Q: What does r2SCAN give for P substitution for Si at the Σ11 (113)[1-10] symmetric tilt GB in fluorite NiSi2 (lowest-energy site, one solute atom per 0.72 nm²)?
A: The minimum P-Ni distance from the solute is 2.23 Å, the minimum P-Si distance from the solute is 2.24 Å, the net atomic charge of the P solute (Bader) is -0.78 e and the P solute Voronoi volume is 15.9 Å³.

Task: estimate the r2SCAN result for P_Al at the NiAl(110)/α-quartz SiO2(0001) coincidence interface with O-terminated SiO2 (lowest-energy site, one solute atom per 1.74 nm², 15:8 surface unit cell match, twist angle 30°, SiO2 strain 2.9% and 0.8%) (remark: an idealized interface, with no sites tried inside the SiO2; the partner has distorted).
Answer: minimum P-Ni distance from the solute 2.24 Å, minimum P-Al distance from the solute 2.70 Å, net atomic charge of the P solute (Bader) -0.75 e and P solute Voronoi volume 12.6 Å³

Task: estimate the r2SCAN result for P substituting for Al at the Σ3 (112)[1-10] symmetric tilt grain boundary in NiAl with the CsCl structure (lowest-energy site, one solute atom per 0.80 nm²).
Answer: minimum P-Ni distance from the solute 2.26 Å, minimum P-Al distance from the solute 2.58 Å, net atomic charge of the P solute (Bader) -0.76 e and P solute Voronoi volume 11.0 Å³